First-principles data

With Boltzmann equation in r2SCAN, we obtain for YAM (P2$_{1}$/c) (temperature: 300) an average frequency-normalised phonon broadening at room temperature at the r2SCAN level of 3.1 % and a proportion of the phonon thermal conductivity due to interband tunnelling at room temperature in r2SCAN of 32 %. Calculations on beta-cadmium tellurite (temperature: 300) with Boltzmann equation in r2SCAN yield an average frequency-normalised phonon broadening at room temperature at the r2SCAN level of 5.4 % and a proportion of the phonon thermal conductivity due to interband tunnelling at room temperature in r2SCAN of 47 %. With Boltzmann equation in r2SCAN, we obtain for ordered Cs$_{0.5}$Rb$_{0.5}$IrTaO$_{6}$ (Imm2) (temperature: 300) an average frequency-normalised phonon broadening at room temperature at the r2SCAN level of 3.5 % and an off-diagonal fraction κ$_{OD}$/κ$_{L}$ at room temperature (BTE, r2SCAN) of 16.85 %. With Boltzmann equation in r2SCAN, we obtain for the potassium thallium aluminum oxide KTlAl$_{2}$O$_{4}$ (Pbca) (temperature: 300) an average frequency-normalised phonon broadening at room temperature at the r2SCAN level of 6.9 % and a proportion of the phonon thermal conductivity due to interband tunnelling at room temperature in r2SCAN of 62 %. With Boltzmann equation in r2SCAN, we obtain for monteponite (cadmium oxide) an average frequency-normalised phonon broadening at room temperature at the r2SCAN level of 5.6 %. With Boltzmann equation in r2SCAN, we obtain for Bi2Ti2O7 (Ima2) an average frequency-normalised phonon broadening at room temperature at the r2SCAN level of 8.5 %. Calculations on Rb$_{2}$MgGeO$_{4}$ (Pca2$_{1}$) (temperature: 300) with Boltzmann equation in r2SCAN yield an average frequency-normalised phonon broadening at room temperature at the r2SCAN level of 9.2 %. With Boltzmann equation in r2SCAN, we obtain for the cesium platinum sulfide Cs$_{4}$Pt$_{3}$S$_{5}$ (R$\bar{3}$) (temperature: 300) an average frequency-normalised phonon broadening at room temperature at the r2SCAN level of 2.4 % and a proportion of the phonon thermal conductivity due to interband tunnelling at room temperature in r2SCAN of 23 %. With Boltzmann equation in r2SCAN, we obtain for the rubidium thallium aluminum oxide RbTlAl$_{2}$O$_{4}$ (Pbca) (temperature: 300) an average frequency-normalised phonon broadening at room temperature at the r2SCAN level of 4.9 % and a proportion of the phonon thermal conductivity due to interband tunnelling at room temperature in r2SCAN of 52 %. With Boltzmann equation in r2SCAN, we obtain for Cs$_{2}$Hg$_{2}$ZnSiSe$_{6}$ (C2/c) (temperature: 300) an average frequency-normalised phonon broadening at room temperature at the r2SCAN level of 8.8 %. Calculations on ordered Tl$_{2}$Cd$_{0.75}$Zn$_{2.25}$Te$_{4}$ (P2) with Boltzmann equation in r2SCAN yield an average frequency-normalised phonon broadening at room temperature at the r2SCAN level of 23.0 %. Calculations on alpha-gadolinium metaborate (temperature: 300) with Boltzmann equation in r2SCAN yield an average frequency-normalised phonon broadening at room temperature at the r2SCAN level of 2.4 % and an off-diagonal fraction κ$_{OD}$/κ$_{L}$ at room temperature (BTE, r2SCAN) of 12.02 %. With Boltzmann equation in r2SCAN, we obtain for alpha-zinc phosphide (temperature: 300) an average frequency-normalised phonon broadening at room temperature at the r2SCAN level of 10.4 %. Calculations on Ag$_{3}$Pb$_{2}$Ge$_{3}$As$_{6}$ (I$\bar{4}$3m) (temperature: 300) with Boltzmann equation in r2SCAN yield an average frequency-normalised phonon broadening at room temperature at the r2SCAN level of 2.2 %. With Boltzmann equation in r2SCAN, we obtain for TlTaO$_{2}$F$_{2}$ (P2$_{1}$/c) (temperature: 300) an average frequency-normalised phonon broadening at room temperature at the r2SCAN level of 11.3 %. With Boltzmann equation in r2SCAN, we obtain for ScBO3 (P21/c) (temperature: 300) an average frequency-normalised phonon broadening at room temperature at the r2SCAN level of 6.8 %. Calculations on the sodium manganese arsenide NaMnAs (P4/nmm) (temperature: 300) with Boltzmann equation in r2SCAN yield an average frequency-normalised phonon broadening at room temperature at the r2SCAN level of 1.2 % and an off-diagonal fraction κ$_{OD}$/κ$_{L}$ at room temperature (BTE, r2SCAN) of 1.96 %. Calculations on RbIrTaO6 (Imm2) (temperature: 300) with Boltzmann equation in r2SCAN yield an average frequency-normalised phonon broadening at room temperature at the r2SCAN level of 4.4 % and an off-diagonal fraction κ$_{OD}$/κ$_{L}$ at room temperature (BTE, r2SCAN) of 25.52 %.